First-principles data

According to r2SCAN+rVV10, neutral v_Cs in cubic Cs3Re3S4I4 (Fm-3m) (Cs-rich conditions) has a formation energy of the unrelaxed defect of 4.83 eV and a change in net magnetic moment of 0.9 μB.
According to DFT-r2SCAN, the (10-10) surface of HfPtAl (P-62c) (ending in Hf over Hf and 2 Pt) has a workfunction of 4.09 eV.
According to r2SCAN+U, the (10-11) surface of Mn2TiO6 (P-31m) (ending in O over O and Mn) has a local magnetic moment of the topmost Mn atoms of 2.46 μB.
According to DFT-r2SCAN, the (0001) surface of rhombohedral Ag6PtF12 (R-3) (terminated by 3 F over 3 F and 3 Ag) has an average surface stress (fxx + fyy)/2 (positive in tension) of 0.8 N/m.
According to DD-RSH-CAM, Mn on Te's site in Te2SeO7 (Pmn21) has a (2-/3-) charge transition level above the VBM of 5.70 eV and a (2-/3-) charge transition level below the CBM of 0.16 eV.
According to DFT-r2SCAN, a nearest-neighbor Ge_In–C_O pair in bixbyite In2O3 (remark: the host may rearrange around C_O–Ge_In(+5); C_O–Ge_In(+5) may not be converged) has a metastable (6+/5+) charge transition level above the VBM of -0.23 eV and a metastable (5+/4+) charge transition level above the VBM of 0.82 eV.
At the DFT-HSE06 level, Al migration by the vacancy mechanism in ZnS (zinc-blende, on Zn's site, paired with a vacancy of Zn, charge -1) (remark: this method missed its lab check) shows a migration barrier in all three dimensions of 1.51 eV.
At the DFT-r2SCAN level, the (0001) surface of rhombohedral Ti2W5 (R-3m) (terminated by Ti over W and, on the other side, terminated by W over W) shows an average surface formation energy of 3.17 J m-2 and an azimuthally averaged mean surface stress (tensile > 0) of 2.0 N/m.
According to DFT-r2SCAN, the (101) surface of tetragonal Sc4SiSe3 (I4/mmm) (terminated by a half-occupied layer of ScSe over ScSe and ScSi) has a workfunction of 3.06 eV.
At the DFT-r2SCAN level, the (10-10) surface of hexagonal CaNi2Si (P6_3/mmc) (terminated by a half-occupied layer of Si over CaNi2) shows a surface energy of 1.78 J m-2.
According to DFT-r2SCAN, the (101) surface of orthorhombic ZrMnSi (Pnma) (terminated by ZrSi over Zr) has a perpendicular relaxation of the outermost silicon atoms away from the slab's central plane of -0.03 Å and a perpendicular relaxation of the outermost zirconium atoms away from the slab's central plane of -0.11 Å.
According to DFT-HSE06, N_O in orthorhombic PbUO2(SeO3)2 (Pmc2_1) (crystallographic site 4c, frac. coords. [0.35, 0.35, 0.61]) has a (3+/2+) charge transition level above the VBM of 0.57 eV, a (3+/2+) charge transition level below the CBM of 2.98 eV, a (0/1-) charge transition level above the VBM of 1.57 eV and a (0/1-) charge transition level below the CBM of 1.98 eV.
At the r2SCAN+rVV10 level, a random alloy of CdS0.25Te0.75 (P63mc) shows an E_form of -0.56 eV per atom.
At the r2SCAN on a learned potential's paths level, vacancy-mediated Ba self-diffusion in scheelite-type BaMoO4 (I4_1/a) (ion charge: 2, path: the easiest) shows a migration barrier of 1.62 eV.
At the DFT-r2SCAN level, the (100) surface of triclinic BaZnP2O7 (P-1) (terminated by O over O and BaZnO, from the bulk band edges) shows an ionization potential of 7.24 eV.
According to DFT-r2SCAN, the (111) surface of cubic V2MoFe (Fm-3m) (terminated by a half-occupied layer of Fe over V) has a perpendicular relaxation of the outermost iron atoms away from the slab's central plane of -0.26 Å.
According to DFT-r2SCAN, the (001) surface of tetragonal Ta5Nb4Fe (P4/mmm) (terminated by Nb over Ta, Nb, Ta, Nb, Ta and Fe and, on the other side, terminated by Ta over Nb, Ta and Fe) has an average surface formation energy of 2.57 J m-2 and an azimuthally averaged mean surface stress (tensile > 0) of 0.8 N/m.
At the r2SCAN with HSE06 band edges level, Cr_Zn in triclinic BiZn2VO6 (P-1) (crystallographic site 2i, (x, y, z) = (0.28, 0.39, 0.67)) shows a PL band width W(300 K) for hole capture by the +1 state of 0.67 eV.
At the DFT-r2SCAN level, the (001) surface of monoclinic Sr2(O2)F2 (C2/m) (terminated by F over Sr) shows an average surface stress (fxx + fyy)/2 (positive in tension) of 1.3 N/m.
At the RPA+ on r2SCAN's orbitals level, N diffusing interstitially in InP (q = 0, unpaired electrons: 1) (remark: In r2SCAN, at the highest saddle, a mostly filled level lies 0.20 eV above the host's conduction edge, so with that method's gap the defect may not hold this charge there; The program warned of lost_moment) shows a migration barrier in all three dimensions of 1.43 eV.
At the DFT-r2SCAN level, hexagonal TiRuP (P-62m) shows an E_form of -1.10 eV per atom.
At the r2SCAN with HSE06 band edges level, Nb on Te's site in γ-TeO2 (P212121) (remark: further charges may be stable) shows a (1+/1-) charge transition level above the VBM of 2.49 eV and a (1+/1-) charge transition level below the CBM of 1.76 eV.
According to DFT-HSE06, the (001) surface of CaAlSiN3 (P21) (ending in 2 N over AlSi, from the bulk band edges) has an ionization potential of 7.69 eV.
According to DFT-r2SCAN, Sr3Sn2O7 (Cmcm) has a calculated E_gap of 3.14 eV.
At the r2SCAN+rVV10 with HSE06 band edges level, Sn on Bi's site in Bi2Se2S (R3m) (site 3a at 0 0 0.2, in the growth that favours it most) (remark: further charges may be stable) shows a formation energy ΔEf with the Fermi level at the center of the bandgap of 0.18 eV.
According to r2SCAN+rVV10 with HSE06 band edges, Cu_Ga in chalcopyrite CuGaTe2 (I-42d) (remark: further charges may be stable) has a (0/1-) charge transition level above the VBM of 0.11 eV, a (0/1-) charge transition level below the CBM of 1.28 eV, a (1-/2-) charge transition level above the VBM of 0.41 eV and a (1-/2-) charge transition level below the CBM of 0.98 eV.
At the r2SCAN with HSE06 band edges level, O_Bi in half-Heusler DyPdBi (growth conditions most conducive to defect formation) shows a formation energy E_f of the defect with charge -1 for a Fermi level at the top of the valence band of 4.26 eV.
According to r2SCAN with HSE06 band edges, Se_P in monoclinic MnP4 (Cc) (Wyck. 4a, frac. coords. 0.2 0.25 0.44) (remark: further charges may be stable) has a number of singly occupied orbitals in the +1 charge state of 0.00 and a number of singly occupied orbitals in the 0 charge state of 1.
At the DFT-r2SCAN level, neutral v_Cu in stannite Cu2HgSnS4 (Cu-rich conditions) shows a formation energy of the unrelaxed defect of 0.91 eV and a change in net magnetic moment of 0.0 μB.
According to r2SCAN+U+rVV10, the (20-1) surface of monoclinic CrBr2 (C2/m) (terminated by Br over Cr) has a local magnetic moment of the topmost Cr atoms of 3.54 μB.
According to DFT-r2SCAN, orthorhombic ScNiSn (Pnma) has an E_form of -0.65 eV per atom.
At the DFT-r2SCAN level, the (100) surface of tetragonal TiFe2Pt (P4/mmm) (terminated by TiFe over FePt and, on the other side, terminated by FePt over TiFe) shows an average surface formation energy of 2.42 J m-2 and an azimuthally averaged mean surface stress (tensile > 0) of 2.3 N/m.